{"formula": "hexagonal NiAu4S3", "sg": "No. 194", "xc": "r²SCAN+rVV10", "net magnetic moment μ [μB/atom]": 0.00}
{"formula": "AlNbIrTe5", "sg": "P21/m", "xc": "r²SCAN+rVV10", "remark": "the magnetic order is undecided", "net magnetic moment μ [μB/atom]": 0.00}
{"formula": "rhombohedral HfTiMn3Si", "sg": "No. 160", "xc": "r²SCAN", "net magnetic moment μ [μB/atom]": 0.21}
{"formula": "monoclinic YAu3S3", "sg": "No. 13", "xc": "r²SCAN+rVV10", "net magnetic moment μ [μB/atom]": 0.00}
{"formula": "monoclinic YInTe3", "sg": "No. 8", "xc": "r²SCAN+rVV10", "net magnetic moment μ [μB/atom]": 0.00}
{"formula": "hexagonal BaV2O2F8", "sg": "No. 177", "xc": "HSE06", "net magnetic moment μ [μB/atom]": 0.00}
{"formula": "monoclinic Ba2Al2Se5", "sg": "No. 14", "xc": "r²SCAN", "net magnetic moment μ [μB/atom]": 0.00}
{"formula": "orthorhombic ScWGe2", "sg": "No. 58", "xc": "r²SCAN", "net magnetic moment μ [μB/atom]": 0.00}
{"formula": "monoclinic Cu11O6", "sg": "No. 14", "xc": "r²SCAN", "net magnetic moment μ [μB/atom]": 0.00}
{"formula": "monoclinic ZnSi2Bi2", "sg": "No. 14", "xc": "r²SCAN+rVV10", "net magnetic moment μ [μB/atom]": 0.00}
{"formula": "rhombohedral ScIrS3", "sg": "No. 166", "xc": "r²SCAN+rVV10", "net magnetic moment μ [μB/atom]": 0.00}
{"formula": "orthorhombic Y2Mn3P4", "sg": "No. 64", "xc": "r²SCAN+rVV10", "net magnetic moment μ [μB/atom]": 0.41}
{"formula": "tetragonal MoFe3Al6Si2", "sg": "No. 129", "xc": "PBEsol", "remark": "the magnetic order is undecided", "net magnetic moment μ [μB/atom]": 0.01}
{"formula": "trigonal Li2ReCl6", "sg": "No. 162", "xc": "r²SCAN", "net magnetic moment μ [μB/atom]": 0.00}
{"formula": "triclinic Fe2O2(OH)", "sg": "No. 1", "xc": "r²SCAN+U+rVV10", "net magnetic moment μ [μB/atom]": 0.00}
{"formula": "triclinic W2NiCu", "sg": "No. 1", "xc": "r²SCAN", "net magnetic moment μ [μB/atom]": 0.02}
{"formula": "monoclinic BaPbGe", "sg": "No. 10", "xc": "r²SCAN+rVV10", "net magnetic moment μ [μB/atom]": 0.00}
{"formula": "cubic Mn2MoO4", "sg": "No. 227", "xc": "r²SCAN+U", "net magnetic moment μ [μB/atom]": 1.14}
{"formula": "tetragonal AgCuAl2S4", "sg": "No. 82", "xc": "r²SCAN", "net magnetic moment μ [μB/atom]": 0.00}
{"formula": "tetragonal ordered Cd2PI0.5Br0.5", "sg": "No. 121", "xc": "r²SCAN+rVV10", "net magnetic moment μ [μB/atom]": 0.00}
{"formula": "tetragonal RuVO5", "sg": "No. 85", "xc": "r²SCAN+rVV10", "net magnetic moment μ [μB/atom]": 0.00}
{"formula": "IrWO5", "sg": "P21/c", "xc": "r²SCAN+rVV10", "remark": "the magnetic order is undecided", "net magnetic moment μ [μB/atom]": 0.14}
{"formula": "tetragonal Mn13Si3", "sg": "No. 99", "xc": "r²SCAN", "remark": "the magnetic order is undecided", "net magnetic moment μ [μB/atom]": 0.00}
{"formula": "orthorhombic V2Mn2Fe2GeSi4", "sg": "No. 72", "xc": "r²SCAN", "net magnetic moment μ [μB/atom]": 0.00}
{"formula": "tetragonal Mn4Pd3Pt", "sg": "No. 139", "xc": "r²SCAN", "net magnetic moment μ [μB/atom]": 0.00}
{"formula": "triclinic In3O5", "sg": "No. 2", "xc": "r²SCAN", "net magnetic moment μ [μB/atom]": 0.00}
{"formula": "trigonal MgTaSbO6", "sg": "No. 162", "xc": "r²SCAN+rVV10", "net magnetic moment μ [μB/atom]": 0.00}
{"formula": "orthorhombic CaAgCoF6", "sg": "No. 47", "xc": "r²SCAN+U", "net magnetic moment μ [μB/atom]": 0.00}
{"formula": "tetragonal Cr2ZnGe", "sg": "No. 139", "xc": "r²SCAN", "net magnetic moment μ [μB/atom]": 0.00}
{"formula": "orthorhombic NiNbF8", "sg": "No. 18", "xc": "r²SCAN+U+rVV10", "remark": "the magnetic order is undecided", "net magnetic moment μ [μB/atom]": 0.10}
{"formula": "triclinic ScAgC", "sg": "No. 2", "xc": "r²SCAN", "net magnetic moment μ [μB/atom]": 0.00}
{"formula": "rhombohedral Hf2SnO5", "sg": "No. 160", "xc": "r²SCAN+rVV10", "net magnetic moment μ [μB/atom]": 0.00}